Co(EtCp)2 adsorbed on α-cristobalite SiO2(101) with 4.9 single silanols per nm², 0.61 intact molecules per nm² by r2SCAN+rVV10 → net Bader charge on the adsorbate 0.04 e, vacuum level shift on adsorption -0.13 eV, magnitude of the adsorbate's Hirshfeld spin moment 0.99 μB
gas-phase reaction SbI3⁻ → SbI2⁻ + I by ωB97M-V//ωB97X-D3(BJ) (remark: not checked against measurements; a ground state's spin is unsure) → dissociation energy at 0 K 2.06 eV
Ru_3/Si(100)-(2×1) with each dimer capped by one NH2 and one H, all NH2 groups lying along one side of the row, lowest-energy configuration found, surface reaction allowed by DFT-PBEsol (remark: the same calculation in r2SCAN+rVV10 missed its lab check; may include a change of the surface itself; an atom lies within the surface; it reacts with the surface, and a lower structure may well be missing) → binding energy per atom against isolated adatoms (positive if bound) 0.45 eV, energy per atom relative to the bulk metal 0.92 eV, binding energy per atom against free atoms (positive if bound) 6.85 eV
HCO on Cu(111) by rev-vdW-DF2 → net Bader charge on the adsorbate -0.35 e, work function change on adsorption (one adsorbate per 0.9 nm²) -0.17 eV, highest harmonic wavenumber of the adsorbate 2776 cm-1
fragmentation pathway [SiHClBr]⁺ → SiHBr + [Cl]⁺ (gas phase) by ωB97M-V//ωB97X-D3(BJ) (remark: not checked against measurements) → dissociation energy at 0 K 8.61 eV
cubic AlPt (space group P213), suspended (110)-oriented film, 0.34 nm in thickness,, 6 atomic planes, both surfaces truncated at the Al plane 0.65 Å above the next Al/Pt plane by DFT (r2SCAN) → relaxed interlayer spacing (layers 1 and 2 from the top) 0.799 Å, relaxed interlayer spacing (layers 2 and 3 from the top) 0.734 Å, relaxed interlayer spacing (layers 3 and 4 from the top, negative as they have swapped) -0.155 Å
diamond-cubic germanium, substitutional phosphorus neighboring substitutional phosphorus (P_Ge–P_Ge), charge-state-specific ground-state geometry by DD-r2SCAN (remark: the pair may not be bound) → relaxation volume (charge +1, Fermi level at the valence band top) -3.1 Å³, relaxation volume (charge +1, Fermi level at the conduction band bottom) 4.6 Å³, slope of the formation energy with tensile biaxial strain in the (001) plane (charge +1, Fermi level at the valence band top) 19 meV/%, slope of the formation energy with tensile strain under uniaxial stress along [110] (charge +1, Fermi level at the valence band top, minimum over orientations) -28 meV/%, slope of the formation energy with tensile strain under uniaxial stress along [110] (charge +1, Fermi level at the valence band top, maximum over orientations) 46 meV/%
zinc-blende GeSi, substitutional boron impurity at the silicon site (B_Si), ordered cell, defect charge -1, scattering by free carriers not included by PBEsol (partly with r2SCAN force constants) + T-matrix and Boltzmann transport (remark: the same calculation in r2SCAN missed its lab check on dopants that give free carriers; the real, disordered material conducts heat much less well) → threshold defect concentration (lowering the lattice thermal conductivity at 300 K by 10%) 3.6e+19 cm⁻³, threshold defect concentration (lowering the lattice thermal conductivity at 300 K by 50%) 7.3e+20 cm⁻³
divacancy formed by removing two neighbouring Te atoms from the same plane of a free-standing 2H-MoTe2 monolayer by rev-vdW-DF2 (remark: its spin or shape changed in this method; such values missed their lab check) → transition level above valence band (0/-1) 0.87 eV, transition level below conduction band (0/-1) 0.24 eV, transition level relative to the vacuum level (0/-1) -4.21 eV, transition level above valence band (-1/-2) 1.40 eV, transition level below conduction band (-1/-2) -0.29 eV, transition level relative to the vacuum level (-1/-2) -3.68 eV
rupture of the Si–N linkage of Si(NH2)F2–NHSiH3 (a molecular model of silicon nitride) on reaction with the F⁻ ion in water, with 3 extra explicit water molecules and 1 M etchant, via an associative route by r2SCAN-D4/SMD//B3LYP-D4 (remark: this method missed its lab check; ωB97M-V's Si-N barriers are far below those from measured etch rates) → Gibbs energy barrier at 25 °C (largest rise from the reactants or any minimum reached first, even off the path) 61.1 kJ/mol, log10 of the Eyring rate per bond in s⁻¹ (25 °C, 1 mol/L of etchant) 2.1
adsorbate-free W(100), one impact of a neutral 8 eV He atom, incident along the normal, on a line that passes 0.77 Å from W at the top and 1.23 Å from W 1.5 Å below the top, slab at 0 K, at the moment of the greatest force on the projectile by DFT (r2SCAN) (remark: not checked against measurements; one trajectory, not a mean) → potential energy (relative to the slab at rest and the projectile far away) 6.01 eV
gas-phase dissociative electron attachment e⁻ + GeMe3F → GeMe2F⁻ + CH3 by r2SCAN-D4//ωB97X-D3(BJ) (remark: not checked against measurements) → thermochemical threshold energy at 0 K 1.56 eV
amorphous InGaZnO4 of low density (5.53 g/cm³), O atom (bonded to 3 In at 2.04 to 2.16 Å), defect-free, quenched sample 7 by LAK on r2SCAN geometries (remark: such values missed their lab check; a learned potential made the glass) → quadrupole coupling C_Q of ¹⁷O 3.11 MHz
dissociative ionization channel Sn(allyl)(g) + e⁻ → Sn(g) + allyl⁺(g) + 2 e⁻ by CCSD(T)//ωB97X-D3(BJ) (remark: not checked against measurements; an atom's spin-orbit lowering may be too small) → thermochemical threshold energy at 0 K 10.13 eV
B-substituted wurtzite Al0.67Sc0.33N (12.5% cation-site substitution), zero stress, one Al26Sc16B6N48 special quasirandom structure (SQS), single-domain by r2SCAN+rVV10 (remark: not checked against measurements) → piezoelectric constant e33 2.37 C/m², piezoelectric constant e31 -0.75 C/m², piezoelectric constant e15 -0.24 C/m², piezoelectric constant e31,f of a clamped film -2.37 C/m²
bixbyite indium oxide, substitutional manganese impurity at the indium site (Mn_In), charge +1, spin 3/2, on the In site with 6 O at a mean 2.18 Å, about S6 symmetry, nucleus: O with 1 Mn at 1.96 Å and 3 In at 2.21 to 2.28 Å, 1.96 Å from the atom with the most spin, mean of 6 alike by hybrid DFT (HSE06) → net p spin on the atom (in its PAW sphere) -0.040 electrons